DFT results

GW (G0W0@r²SCAN) predicts that a 2D sheet of Sn3S4Se2 [R3] (3L) has a computed direct band gap of 2.453 eV.
LDA predicts that Co4Pd3 intermetallic [Immm] has a D(E) averaged from about 0.2 eV below to about 0.2 eV above EF of 1.019 states/eV per atom, an electron spin polarization in an energy window around EF of -61.82 % and a maximum atom-resolved spin moment of 1.779 μ_B.
PET-OMat-S (machine-learned potential) gives Ta2Mn3Si (tantalum manganese silicide) [P6_3/mmc] (remark: without LO-TO splitting) a maximum zone-center phonon frequency (no LO-TO splitting) of 431 cm⁻¹.
PET-OMat-S+D3(BJ) (machine-learned potential) predicts that ordered Mg0.5Zn0.5Te0.125Se0.875 [Pm] has an average volume per atom of 25.0 Å³ per atom.